Calculations on an inhibitor layer of butanethiol (bound by BuSH → C4H9S* + ½ H2) on clean Cu(111) surface (grafting density 0.7 molecules/nm², 1.48 nm² simulation cell) with r2SCAN+rVV10 yield a mean S-Cu bond length to the surface of 2.25 Å, a mean net Bader charge of the largest adsorbed fragment per molecule of -0.37 e and a Δμ_z of the cell relative to the uninhibited surface, with z along the outward normal and positive meaning positive end outward of 0.53 e Å.